{"formula": "Ag24 K1 Pd11", "sg": "Cm, #8", "case": "dilute K impurity", "xc": "r2SCAN", "remark": "with the K on Ag", "heat of solution of the dopant [eV]": 1.38, "heat of solution of the dopant at saturation [eV]": 1.53, "change of volume by one atom of the dopant [Å³]": 11.2, "binding energy of the dopant with a vacancy [eV]": 0.52}
{"formula": "In1 Si11 Y16", "sg": "P-4, #81", "case": "dilute In impurity", "xc": "r2SCAN", "heat of solution of the dopant [eV]": -0.24, "heat of solution of the dopant at saturation [eV]": 0.66, "change of volume by one atom of the dopant [Å³]": 9.8}